Simulation summary

Σ7 (111) twist grain boundary in fcc Au
functional: GGA-PBEsol
remark: not checked against measurements
work of separation: 1.80 J/m²

gas-phase dissociative ionization e⁻ + MgCp(SMe) → Mg(SMe)⁺ + Cp + 2 e⁻
functional: r2SCAN-D4//ωB97X-D3(BJ)
remark: not checked against measurements
thermochemical onset at 0 K: 10.54 eV

α-cristobalite SiO2(101) with 4.9 F per nm², etch step (*O)3SiF + H(g) → (*O)2SiHF + *O• (H• breaking the Si-O back bond, from the Si side), 1.63 nm² cell
functional: HSE06-D3(BJ)//r2SCAN+rVV10
remark: this method missed its lab check on barriers; a lower path may exist; semilocal DFT tends to lower or remove radicals' barriers; the saddle may be that of another motion
forward barrier from the adsorbed state: 1.91 eV
ETS (relative to separated reactants): 1.89 eV
back-reaction barrier: 0.02 eV
ΔE‡_overall (maximum of Ej − Ei with state j after state i): 1.91 eV

diamond cubic silicon, Ta_Si, defect conc. 1E20/cm3, q = -1, 2 unpaired e⁻, excl. free-carrier scattering
functional: PBEsol (partly with r2SCAN force constants) + T-matrix and Boltzmann transport
remark: the same calculation in r2SCAN missed its lab check on dopants that give free carriers; leaves out scattering by the defect's spin or reorientation; from a small supercell, whose images affect the defect strongly
average phonon-defect scattering rate at 1 THz due to force-constant changes only: 0.33 ns⁻¹
average phonon-defect scattering rate at 1.5 THz due to force-constant changes only: 1.9 ns⁻¹
average phonon-defect scattering rate at 2 THz due to force-constant changes only: 7.8 ns⁻¹
average phonon-defect scattering rate at 3 THz due to force-constant changes only: 290 ns⁻¹
average phonon-defect scattering rate at 4 THz due to force-constant changes only: 160 ns⁻¹
average phonon-defect scattering rate at 6 THz due to force-constant changes only: 110 ns⁻¹

gas-phase dissociative electron attachment e⁻ + AlMeCl → AlMe + Cl⁻
functional: r2SCAN-D4//ωB97X-D3(BJ)
remark: not checked against measurements
thermochemical onset at 0 K: 0.37 eV

initially clean (0001) facet of α-phase Al2O3 with HCl adsorbed to a surface density of 10.2 × 10¹⁴ molecules/cm², 1.37 nm² slab cell
functional: r2SCAN+rVV10
remark: a rebuilt layer, which a real surface needn't reach
valence band maximum of the slab's upper half relative to vacuum: -8.23 eV
lowest unoccupied eigenvalue of the upper half of the slab, aligned to the vacuum level: -2.22 eV

zinc blende Si0.5Ge0.5 (F-43m, #216), Ta_Si, ordered alloy, ground-state structure in each charge state
functional: DD-r2SCAN
remark: not checked against measurements
lowest principal elastic dipole moment at charge 0 (positive sign: defect expands the lattice): 4.1 eV
middle principal value of the elastic dipole tensor Pij at q = 0 (positive = expands the crystal): 6.0 eV
P1 in the 0 charge state (elastic dipole principal values ordered P1 ≥ P2 ≥ P3, positive for dilatation of the crystal): 7.6 eV

SiBr2CH3 adspecies on the Si termination of Mo3Si(110)
functional: rev-vdW-DF2
Bader charge on the adsorbate (net): -0.35 e
adsorption-induced work function shift Δφ for a surface area of 1.35 nm² per adsorbate: -0.13 eV
harmonic ν_max of the adsorbate: 3033 cm-1

monoclinic hafnia, nearest-neighbor N_i–F_O pair, charge +1, spin 1/2, on the O site with 3 Hf at a mean 2.08 Å, about C1 symmetry, nucleus: Hf with 6 O at 2.11 to 2.21 Å, 1 N at 2.20 Å and 1 F at 2.26 Å, 2.2 Å from the atom with the most spin
functional: r2SCAN on HSE06 geometries
remark: this charge is never the stable one; the isotropic part lacks core polarization
isotropic hyperfine coupling constant of ¹⁷⁷Hf: -14.2 MHz
dipolar ¹⁷⁷Hf hyperfine coupling constant T (A∥ = a_iso + 2T): 0.58 MHz

interstitial hydrogen in amorphous indium zinc oxide (In:Zn = 1:1), hydrogen forming a hydroxyl on oxygen bound to In, Zn and In at 2.09, 2.21 and 2.24 Å, closest other O 1.72 Å from H, charge state +1
functional: r²SCAN
remark: a learned potential made the glass; this method's wavenumbers just missed their lab check
O-H stretching frequency in the harmonic approximation: 2962 cm-1
interatomic distance of the O–H bond: 1.005 Å
Bader charge of the hydrogen atom: 0.62 e

Mo(110), with half a layer of O in threefold hollows (2×1), Cl atom (in AlCl2; bonded to Al; Cl-Al 2.08 Å) of reacted AlCl3 (split into AlCl2 (on O) and Cl (on Mo)), coverage 0.89 per nm²
functional: r2SCAN on r2SCAN+rVV10 geometries
remark: other products may be lower
initial-state Bader charge of Cl (no core hole): -0.80 e
Bader charge on Cl in the core-hole state, including the charge of the hole: 0.01 e
change in adsorbate Bader electron population from the ground state to the core-hole state (overestimates electron transfer): 0.29

a-In-Zn-O (cation ratio In:Zn = 1:3), O atom (neighbours Zn at 1.93 Å (which has 4 O), Zn at 1.93 Å (4 O), Zn at 2.05 Å (4 O), In at 2.12 Å (6 O)), melt-quench model no. 4, without defects, 1 eV smearing, energy calibration from the experimental ZnO peak position
functional: r2SCAN with a full core hole
remark: not checked against measurements; a learned potential made the glass
O K-edge absorption intensity at the top of peak 1 of 3 (as a cross section): 0.95 Mb
σ_peak (O K-edge, 2nd of 3 peaks): 0.88 Mb
O K-edge NEXAFS cross section at the 3rd of 3 maxima: 0.47 Mb